Computed values

| formula | space group | case | method | remark | electron band mass [m_0] |
|---|---|---|---|---|---|
| palmierite-type Ba₃Nb₂O₈ | R-3m | - | r2SCAN | - | 0.45 |
| aluminum tetraoxycarbide (Al₄CO₄) | Cmc2₁ | uniaxially strained by +1% along [001] | PBEsol | - | 0.38 |
| MgSbSe₂I | C2/m | - | PBEsol+D3 | - | 0.29 |
| nickel platinum oxide NiPt₃O₈ | P-3m1 | +2.25% isotropic strain within the (0001) plane | LDA+U | - | 2.36 |
| C₃₀H₃₆Br₂N₂S₄ | P-1 | - | LAK | - | 2.06 |
| cubic CaSiO3 perovskite | Pm-3m | -4.5% uniaxial strain along [001], other dimensions held | PBEsol | - | 0.44 |
| C₆H₆BIO₂ | P-1 | - | HSE06+D3 | - | 1.74 |
| C₁₄H₈O₂ | P2₁/c | under 0.5 GPa pressure | MS1 | - | 3.00 |
| LiCoSi₂O₆ | R3 | - | HSE06 | - | 3.21 |
| Mg₂ZnS₂Se | I4mm | - | OFR2 | - | 0.43 |
| CaZnGe₂O₆ | R-3 | - | HSE06 | - | 0.38 |
| O1-nickel dioxide | - | uniaxially strained by -3% along [0001] | optB86b-vdW | doubtful: it relaxed to a cell whose proportions differ from the given one's by over 8% | 0.71 |
| Ge₄SSe₃ | Pm | uniaxially strained by +1% along [010] | LDA | doubtful: it relaxed to a cell whose proportions differ from the given one's by over 8% | 0.20 |
| lutetium(III) telluride (Lu₂Te₃) | R-3m | - | r2SCAN | - | 0.37 |
| aluminum titanium oxide Al₂Ti₂O₇ | C2/c | - | r2SCAN | - | 2.63 |
| ZrSiS₄ | I4₁/a | - | LAK | - | 0.53 |
| Al7PAs2Sb4 | R3m | at 2 GPa | PBEsol | - | 0.16 |
| Sc₄SiO₈ | C2/m | - | r2SCAN | - | 2.47 |
| niobium rhenium telluride NbReTe₄ | Pmmn | - | rev-vdW-DF2 | - | 0.85 |
| Ca₂TeF₂ | P-3m1 | (11-20) in-plane biaxial strain of -1.5%, no out-of-plane cell relaxation | LDA | - | 0.55 |
| Sr₄Ga₆O₁₂S | I-43m | +2.25% isotropic strain within the (001) plane | r2SCAN | - | 0.41 |
| CsRbK₂Sr₄Bi₄ | I4mm | -0.8% isotropic strain within the (001) plane | r2SCAN | - | 0.19 |
| AgLuS2 | R-3m | - | PBEsol | - | 0.57 |
| C5H7N11O6 | P-1 | at 0.5 GPa | TM | doubtful | 3.87 |